First-principles data

According to transition-state theory with Eckart tunneling on r2SCAN-D4//ωB97X-D3(BJ), the abstraction reaction Ta(CH$_3$)$_3$Cl$_2$ + CH$_3$ → Ta(CH$_3$)$_3$Cl + CH$_3$Cl in the gas phase (remark: not checked against measurements; strong spin-orbit coupling is left out) has a log10 k at 100 °C (high-pressure limit, k in cm³ molecule⁻¹ s⁻¹) of -22.4, a log10 k at 200 °C (high-pressure limit, k in cm³ molecule⁻¹ s⁻¹) of -20.3, a log10 k at 300 °C (high-pressure limit, k in cm³ molecule⁻¹ s⁻¹) of -18.8 and a log10 k at 400 °C (high-pressure limit, k in cm³ molecule⁻¹ s⁻¹) of -17.8.
According to transition-state theory with Eckart tunneling on r2SCAN-D4//ωB97X-D3(BJ), the gas-phase reaction Al(CH3CH(CH3)O)(CH3)2 + Si(OH)3(Si(OH)3) → Al(CH3CH(CH3)O)(Si(OH)3)(CH3) + Si(OH)3(CH3) (second reactant: a molecular model of an oxygen vacancy, which is an Si-Si bond; surface modeled: silica) (remark: not checked against measurements; the pair has a much lower bound form, so the molecule may stay on the site instead; another of the model's groups binds in the highest saddle, which may lie too low; a lower saddle may exist; overstated, as the saddle lies below the reactants) has a log10 k at 100 °C (high-pressure limit, k in cm³ molecule⁻¹ s⁻¹) of -19.7, a log10 k at 200 °C (high-pressure limit, k in cm³ molecule⁻¹ s⁻¹) of -19.5, a log10 k at 300 °C (high-pressure limit, k in cm³ molecule⁻¹ s⁻¹) of -19.4 and a log10 k at 400 °C (high-pressure limit, k in cm³ molecule⁻¹ s⁻¹) of -19.3.
At the transition-state theory with Eckart tunneling on PW6B95-D3(BJ)//ωB97X-D3(BJ) level, the gas-phase ligand metathesis Hf(N(CH$_3$)$_2$)4 + SiCl$_4$ ⟶ Hf(N(CH$_3$)$_2$)3Cl + SiCl$_3$N(CH$_3$)$_2$ (remark: not checked against measurements; a far lower saddle may exist; overstated, as the saddle lies below the reactants) shows a log10 k at 100 °C (high-pressure limit, k in cm³ molecule⁻¹ s⁻¹) of -9.8, a log10 k at 200 °C (high-pressure limit, k in cm³ molecule⁻¹ s⁻¹) of -11.0, a log10 k at 300 °C (high-pressure limit, k in cm³ molecule⁻¹ s⁻¹) of -12.0 and a log10 k at 400 °C (high-pressure limit, k in cm³ molecule⁻¹ s⁻¹) of -12.6.
According to transition-state theory with Eckart tunneling on ωB97M-V//ωB97X-D3(BJ), the gas-phase silylation MoH2(EtCp)2 + SiH4 → MoH2(EtCp)(SiH3) + EtCpH (EtCpH: 1-ethylcyclopentadiene) (remark: not checked against measurements; part of the path wasn't followed, so the barrier may be higher; needs a change of spin, so may be far slower) has a log₁₀ k$_∞$ at 100 °C (singlet PES, k$_∞$ in cm³ molec⁻¹ s⁻¹) of -40.7, a log₁₀ k$_∞$ at 200 °C (singlet PES, k$_∞$ in cm³ molec⁻¹ s⁻¹) of -33.5, a log₁₀ k$_∞$ at 300 °C (singlet PES, k$_∞$ in cm³ molec⁻¹ s⁻¹) of -29.8 and a log₁₀ k$_∞$ at 400 °C (singlet PES, k$_∞$ in cm³ molec⁻¹ s⁻¹) of -27.3.